Simulation summary

At the r2SCAN ΔSCF level, Ag_In in zinc blende InP (charge -2, atom: P with 1 Ag at 2.47 Å and 3 In at 2.52 Å, 2.5 Å from the defect) (remark: such values missed their lab check, which had only other elements; one k-point can split like atoms by about 0.3 eV) shows an E_B(P 2p) − E_B(P 2p, perfect crystal) of -0.84 eV, a P 2p initial-state CLS vs. defect-free bulk of -0.85 eV and a final-state relaxation contribution to the P 2p BE shift from the perfect-lattice value of 0.01 eV.